Computed values

r²SCAN run on Cu2 Mn1 Ni1 (space group I-4m2) finished: interband ε_2 at 3 eV = 14, interband ε_2 at 5 eV = 6.7
r²SCAN run on B4 Ba1 Ir4 (space group P4_2/n) finished: N(E_F) with SOC = 0.45 per eV per atom
r²SCAN run on Ge4 Ni4 Sr3 (space group I-43m) finished: electronic density of states at the Fermi level N(E_F) = 0.39 per eV per atom
r²SCAN run on Al1 Hf2 Ta1 (space group P4/mmm) finished: cell volume per atom = 19.3 A^3/atom
r2SCAN+rVV10 run on Hg1 Se1 (space group P4_2/mnm) finished: average Bader volume per Hg atom = 28.5 Å³, average Bader volume per Se atom = 32.3 Å³
r²SCAN run on Ba5Pd2Au5 (space group C2/m) finished: average Ba Bader charge = 1.28 e, average Pd Bader charge = -0.74 e, average Au Bader charge = -0.98 e
r²SCAN run on Co1 Ru3 (space group P6_3/mmc) finished: magnetization M = 0.00 μB per atom
r2SCAN+rVV10 run on Ca1 Sn5 Te6 (space group C2/m) finished: average Bader volume per Ca atom = 15.0 Å³, average Bader volume per Sn atom = 25.8 Å³, average Bader volume per Te atom = 39.9 Å³
r²SCAN run on As2 In1 Na1 O7 (space group C2/c) finished: electron effective mass at 20° from the a axis = 0.38 m_0, electron effective mass along the b axis = 0.41 m_0, effective mass of electrons at an angle of 20° to the normal of the ab plane = 0.42 m_0
r2SCAN+rVV10 run on Ag3 Ba2 In1 Sb4 (space group P-4m2) finished: electric field gradient (EFG) V_zz at barium nuclei = 1.46 ×10²¹ V/m², electric field gradient asymmetry η at the barium nucleus = 0.55, magnitude of C_Q(Ba) = 8.31 MHz, maximum barium nuclear quadrupole resonance (NQR) frequency = 4.35 MHz, electric field gradient (EFG) V_zz at indium nuclei = -7.13 ×10²¹ V/m², electric field gradient asymmetry η at the indium nucleus = 0.00
r²SCAN run on Mn1 Nb1 Ti3 (space group C2/m) finished: average Ti Bader charge = 0.55 e, average Nb Bader charge = -0.46 e, average Mn Bader charge = -1.19 e
r²SCAN run on Cr1 Hf6 Sn2 (space group P-62m) finished: abs(m_spin) on Cr (SOC) = 2.37 μ_B
r2SCAN+rVV10 shifted to the HSE06 gap run on Tl2ReBr6 (space group P-1) finished: calculated E_onset − E_g = 0.20 eV, absorption threshold for vertical transitions at α = 10 μm⁻¹ = 2.79 eV, α_dir(589 nm) = 0.00 per μm, theoretical maximum power conversion efficiency of a 0.5 μm thick solar cell from direct absorption = 7.2 %
r²SCAN run on Pt1 Rh2 Zn4 (space group I4/mmm) finished: ΔH_f = -0.49 eV per atom
r2SCAN+rVV10 run on Br1 Pb2 Sb1 (space group R-3m) finished: closest Pb–Sb contact distance = 3.11 angstrom, closest Pb–Br contact distance = 3.31 angstrom
r²SCAN run on Al4 Pd1 Sr1 (space group Pmma) finished: closest Pd–Al contact distance = 2.38 angstrom, closest Sr–Pd contact distance = 3.12 angstrom
r²SCAN run on Ir1 Si1 Y1 (space group P2_1/c) finished: average Y Bader charge = 1.76 e, average Ir Bader charge = -2.11 e, average Si Bader charge = 0.35 e
r2SCAN+rVV10 run on Ag4 Sb1 Te4 (space group C2/m) finished: electronic density of states at the Fermi level N(E_F) = 0.35 per eV per atom
r²SCAN run on Mn2FeSi (space group I4/mmm) finished: real part of the dielectric function at 633 nm = 7.5, imaginary permittivity ε″ at 633 nm = 21
HSE run on F1 H3 O4 S1 (space group Pnma) finished: calculated lowest direct bandgap = 7.83 eV, calculated band gap including spin-orbit coupling = 7.77 eV
r2SCAN+U run on Cu1 Mg5 Ni2 O8 (space group P4/mmm) finished: cell volume per atom = 9.2 A^3/atom
r²SCAN run on Hf1 Nb1 Ti1 Zn1 (space group P4mm) finished: N(E_F) with SOC = 0.97 per eV per atom, cohesive energy including spin-orbit coupling = 4.71 eV per atom
r²SCAN run on Cu4 In1 (space group I4/m) finished: occupation n_3d per Cu atom = 9.8, normalized first moment of the occupied Cu 3d projected density of states about E_F = -3.17 eV, occupation n_5s per In atom = 1.3, normalized first moment of the occupied In 5s projected density of states about E_F = -6.55 eV, occupation n_5p per In atom = 2.8, normalized first moment of the occupied In 5p projected density of states about E_F = -3.85 eV
r²SCAN run on Au3 Ca1 In3 Y2 (space group Amm2) finished: C44 = 45.4 GPa, C55 = 56.9 GPa, C66 = 52.2 GPa